Calculated properties

Compound; Symmetry; Case; Method; Remark; Result
ordered Hf0.5Zr0.5O2; Pc, No. 7; lanthanum–carbon complex (La(Zr)–C(O)), polar orthorhombic phase, Hf and Zr in alternate (001) planes, charge 0, spin 1/2, on the O site with 1 Hf and 2 Zr at a mean 2.11 Å, about C1 symmetry, nucleus: Hf with 6 O at 1.99 to 2.28 Å and 1 C at 2.16 Å, 2.16 Å from the atom with the most spin; DFT-HSE06; the isotropic part lacks core polarization; "principal ¹⁷⁷Hf hyperfine value (smallest in size) -11.6 MHz; principal ¹⁷⁷Hf hyperfine value (middle in size) -12.9 MHz; principal ¹⁷⁷Hf hyperfine value (largest in size) -13.7 MHz"
cubic Sc2O3; -; vacancy–nitrogen complex (Va(Sc)–N(O)), charge 0, C1 symmetry, local vibrational mode: the only one, mainly a stretch of O-N; PBEsol at r2SCAN's lattice; its lab check passed, but had no case like this; harmonic wavenumber 1456 cm-1
the aqueous cleavage of the Si-N bond of Si(OSiH3)(NH2)2-NHSiH3 (a cluster model of silicon oxynitride) by water; -; 3 further explicit waters, in pure water, an alternative to the lowest path found, associative path; LC-ωPBE-D3(BJ)/SMD//B3LYP-D4; "this method missed its lab check; ωB97M-V's Si-N barriers are far below those from measured etch rates"; Gibbs energy barrier at 25 °C (largest rise from the reactants or any minimum reached first) 78.0 kJ/mol
monoclinic ZrO2; P21/c, No. 14; nitrogen–aluminum complex (N(O)–Al(Zr)), charge +1, spin 1/2, on the O site with 3 Zr at a mean 2.09 Å, about C1 symmetry, nucleus: N with 1 O at 1.39 Å, 1 Al at 1.93 Å and 1 Zr at 2.24 Å, part of the defect and with the most spin; DFT-HSE06; this charge is never the stable one; "principal ¹⁴N hyperfine value (smallest in size) -7.91 MHz; principal ¹⁴N hyperfine value (middle in size) -10.6 MHz; principal ¹⁴N hyperfine value (largest in size) 115 MHz; core-polarization part of the isotropic ¹⁴N hyperfine coupling -41.5 MHz"
solid Ca(C9H18N)2(tmeda) (C9H18N has SMILES CC1(C)CCCC(C)(C)[N-]1); -; molecular crystal, space group C2/c, 2 formula units per primitive cell; r2SCAN-D4//rev-vdW-DF2; the same calculation in rev-vdW-DF2 missed its lab check on differences between like compounds; "static sublimation energy (no vibrations) 138.4 kJ/mol; sublimation enthalpy at 298 K (estimated as the static energy minus 2RT) 133.4 kJ/mol; D4 dispersion part of the static sublimation energy 91.5 kJ/mol"
adsorbate-free Ir (111) facet; -; "surface Ir atom (bonded to H and 9 Ir; level with the adsorbate-free surface's top heavy atom; one of 2 alike) beside reacted SiH2(NEt2)2 (split into C8H20N2Si (on Ir) and 2 × H (on Ir)), coverage 0.63 per nm²"; r2SCAN on r2SCAN+rVV10 geometries; other products may be lower; "Bader charge of Ir (ground state) -0.04 e; Bader charge of Ir (with the core hole, counting its charge) -0.19 e"
α-Ga2O3 (R-3c) with W/(W+Ga) = 3.12% (1.3×10²¹ cm⁻³); -; periodic array of neutral dopants, at the undoped r2SCAN lattice, site symmetry 3, no spin-orbit coupling; LAK on r2SCAN geometries; not checked against measurements; "share of the conduction band edge on W 1.6 %; spin splitting of the conduction band edge (minority minus majority) 0.035 eV"
amorphous In2O3; -; O atom (bonded to 4 In at 2.07 to 2.23 Å), defect-free, quenched sample 6; r2SCAN with semicore states; "such values missed their lab check; a learned potential made the glass"; quadrupole coupling C_Q of ¹⁷O -3.14 MHz
Ge(100)-(2×1):H with H–Ge–Ge–H dimers; -; "surface Ge atom (bonded to H and 2 Ge, and to C of the adsorbate; 0.1 Å above the adsorbate-free surface's top heavy atom) beside reacted GaMe3 (split into C2H6Ga (on Ge) and CH3 (on Ge)), coverage 0.78 per nm²"; r2SCAN on r2SCAN+rVV10 geometries; other products may be lower; "Bader charge of Ge (ground state) 0.67 e; Bader charge of Ge (with the core hole, counting its charge) 0.44 e"
an extra Cl atom in amorphous Al60Ti40; -; mean over cells, no tunneling; PBEsol + harmonic transition-state theory on rescaled r2SCAN geometries and vibrations; "not checked against measurements; a site's energy may be too low, if the glass itself settled; a most stable site has a host atom moved to another place, and a lower one may have been missed; the glass itself settled at a site, which makes this unsure; the chain of hops may not join up in DFT; mostly host atoms move at a saddle, so the prefactor is poor; for H in metallic glasses such barriers are mostly above the measured ones; a learned potential made the glass; may be off by several orders of magnitude"; "log10 of the diffusivity in m²/s (25 °C) -42.3; log10 of the diffusivity in m²/s (100 °C) -35.2; log10 of the diffusivity in m²/s (400 °C) -22.6"
densified non-crystalline SiO2; -; reaction Si-O + H2 → Si-H + H-O of one molecule with one Si-O bond, at one 1.65 Å bond picked for a low product, with the attacked Si bonded to 4 O, and the leaving O to 2 Si at an angle of 124° to the bond; r2SCAN+rVV10; "not checked against measurements; the glass is a bond-switching model"; energy of the molecule beside the bond before it reacts (relative to the free gas and the empty glass) 0.18 eV
the gas-phase ligand exchange PtH(CH3)2Cp + SiH4 → PtH2(CH3)Cp + SiH3CH3; -; -; transition-state theory with Eckart tunneling on r2SCAN-D4//ωB97X-D3(BJ); not checked against measurements; "log10 of the rate constant in cm³ molecule⁻¹ s⁻¹ (100 °C, high-pressure limit) -38.1; log10 of the rate constant in cm³ molecule⁻¹ s⁻¹ (200 °C, high-pressure limit) -33.0; log10 of the rate constant in cm³ molecule⁻¹ s⁻¹ (300 °C, high-pressure limit) -29.7; log10 of the rate constant in cm³ molecule⁻¹ s⁻¹ (400 °C, high-pressure limit) -27.4"
non-crystalline In-Ga oxide of metal composition In:Ga = 1:1; -; "O atom (bonded to 4 In; 3.12 Å from the defect) at an O vacancy with one H 3.2 Å away (charge -1; as H on metal; the missing O was bonded to 1 In and 2 Ga; the metals nearest to the vacant site are In at 1.7 Å, Ga at 1.7 Å, Ga at 2.2 Å, Ga at 2.6 Å and Ga at 3.5 Å)"; LAK on r2SCAN geometries; "such values missed their lab check; a learned potential made the glass; metals trap two of the electrons, and in HSE06 such forms are almost never as stable as charge +1; includes a lasting rearrangement of the glass; the sign means little, as η is near 1"; quadrupole coupling C_Q of ¹⁷O 1.02 MHz
non-crystalline In-Ga oxide of metal composition In:Ga = 2:1; -; "O atom (bonded to 3 In and 1 Ga; 3.92 Å from the defect) at interstitial H (charge -1; as H on metal; nearest metals In at 2.0 Å, In at 2.0 Å, Ga at 3.0 Å, Ga at 3.2 Å and In at 3.5 Å)"; DFT-r2SCAN; "not checked against measurements; a learned potential made the glass; usually not the lowest form at this charge; includes a lasting rearrangement of the glass; without the cell's charged background, about 0.2 eV higher per unit of positive charge; with the core hole its sign may differ"; "initial-state O 1s binding-energy shift (relative to its element's mean in the defect-free film) -0.58 eV; initial-state O 1s binding-energy shift (relative to the same atom without the defect) -0.01 eV"
interstitial O at the Σ3 (111)[1-10] symmetric tilt grain boundary in CsCl-type NiAl; -; one solute atom per 0.57 nm²; DFT-r2SCAN; "not checked against measurements; the fracture surfaces are metastable"; "Rice-Wang change in the work of separation per solute atom (negative if embrittling) (solute left where the cleavage finds it) -1.14 eV; change in the work of separation per area (solute left where the cleavage finds it) -0.32 J/m²; free-surface segregation energy from an interstitial site in bulk NiAl (negative if bound) (solute left where the cleavage finds it) -2.55 eV"
bare monoclinic HfO2(-111); -; reaction H2O → OH* + H* (dissociative adsorption), 1.31 nm² cell; transition-state theory on RPBE//r2SCAN+rVV10; "r2SCAN+rVV10 missed its lab check on barriers; a lower path may exist"; "log10 of the rate constant of crossing the barrier in s⁻¹ (from the adsorbed state, 100 °C) 10.1; log10 of the rate constant of crossing the barrier in s⁻¹ (from the adsorbed state, 200 °C) 10.7; log10 of the rate constant of crossing the barrier in s⁻¹ (from the adsorbed state, 300 °C) 11.1; log10 of the rate constant of crossing the barrier in s⁻¹ (from the adsorbed state, 400 °C) 11.4"
β-Si3N4(0001) carrying 6.0 F nm⁻² and 6.0 NH nm⁻²; -; "C atom (in C11H13Hf; bonded to H, 2 C and Hf; one of 10 alike) of reacted HfCp2Me2 (split into C11H13FHf (with F from the slab, with no bond to the surface) and CH3 (on Si)), coverage 0.67 per nm²"; HSE06 ΔSCF on r2SCAN+rVV10 geometries; "not checked against measurements; other products may be lower"; core-level C 1s binding-energy shift (relative to C bonded to H, 2 C and Hf in gaseous HfCp2Me2) -0.14 eV
bare Rh(111); -; "C atom (in a molecule with no bond to the surface; bonded to 2 H, C and Ga; one of 3 alike) of intact adsorbed GaEt3, coverage 1.01 per nm²"; r2SCAN ΔSCF on r2SCAN+rVV10 geometries; "its lab check passed, but had no case like this; at best metastable, as a reacted form is lower; a charge-transfer final state, so the main line may lie higher"; core-level C 1s binding energy (from the Fermi level, calibrated to one measured line) 283.59 eV
OH-terminated amorphous InGaZnO4 (6.9 OH nm⁻²); -; band of the Ga-O stretch of OH bonded to Ga (one mode per cell) at the reacting site after the step O-SiH2(NHtBu)* + H2O → O-SiH2(OH)* + tBuNH2 (earlier: SiH2(NHtBu)2 binds at O-H and loses NHtBu as tBuNH2), 1.2 nm² cell; DFT-PBEsol; "not checked against measurements; one small patch, and a learned potential made the glass; the product may have lower forms; rough, from few k-points"; infrared intensity (per cell, summed over both in-plane directions) 120 km/mol
clean InAs(001)-β2(2×4); -; "reaction Si2H6(g) → SiH3* + SiH3* (dissociative adsorption; SiH3 goes to the In atom and SiH3 to the As atom) at a threefold atom at the trench's edge and the dimer atom that it bears (bare In and bare As), 2.96 nm² cell"; r2SCAN+rVV10; -; "zero-point correction to the activation barrier (from the adsorbed state) -0.06 eV; zero-point correction to the transition-state energy (relative to the separated reactants) -0.04 eV; zero-point correction to the adsorption energy before reaction 0.02 eV"
interfacial In in the Rh(111)/Al2O3(0001) coincidence interface (alpha polymorph of Al2O3, Al-terminated); -; substituting on the most compressed Rh site, one solute atom per 0.75 nm², matched at 3:1 surface cells, rotated by 30°, Al2O3 strained by -2.2% and -2.2%; DFT-r2SCAN; "not checked against measurements; an idealized interface, with no sites tried inside the Al2O3; the cell's two interfaces act on each other across the thin layer; a lower structure may exist; a lower, rearranged form isn't counted; the host has moments that may be an artifact"; segregation energy from a substitutional site in bulk Rh (negative if bound) -0.19 eV
gas-phase reaction In(CH3)2(OH) + H2O → In(CH3)(OH)2 + CH4; -; -; transition-state theory with Eckart tunneling on PW6B95-D3(BJ)//ωB97X-D3(BJ); the same calculation in ωB97M-V missed its lab check on rates; "log10 of the rate constant in cm³ molecule⁻¹ s⁻¹ (100 °C, high-pressure limit) -22.0; log10 of the rate constant in cm³ molecule⁻¹ s⁻¹ (200 °C, high-pressure limit) -20.3; log10 of the rate constant in cm³ molecule⁻¹ s⁻¹ (300 °C, high-pressure limit) -19.2; log10 of the rate constant in cm³ molecule⁻¹ s⁻¹ (400 °C, high-pressure limit) -18.3"
an extra Ni atom in amorphous SiBCN with 8% H; -; mean over cells' lowest sites; HSE06 on r2SCAN geometries; "not checked against measurements; the glass is a bond-switching model; the guest binds to a flaw of the glass in some cells; charge or spin leaves the guest in some cells; an electronic state is unsure; this method may prefer other sites"; transition level above valence band (+2/+1) 1.38 eV
wet-etch step in which HF in water breaks the V-O bond of the V2O5 cluster model VO(OH)2-OVO(OH)2; -; 3 further explicit waters, etchant at 1 mol/L, a path on which the metal first binds the new group; PBE0-D3(BJ)/SMD//B3LYP-D4; "this method missed its lab check; includes the metal's uptake of water; the metal may hold too few waters; forms with a further bridge, which can be much lower, were left out"; "Gibbs energy of the reactant complex relative to the separated reactants (25 °C) 25.6 kJ/mol; Gibbs energy of the first intermediate relative to the separated reactants (with the bond whole and a new group other than water on the metal, 25 °C) -8.9 kJ/mol; Gibbs energy of the second transition state relative to the separated reactants (H transfer, 25 °C) 31.9 kJ/mol; Gibbs energy of the second intermediate relative to the separated reactants (with the bond whole and a new group other than water on the metal, 25 °C) 30.5 kJ/mol; Gibbs energy of the third transition state relative to the separated reactants (V-O breaks, 25 °C) 48.8 kJ/mol"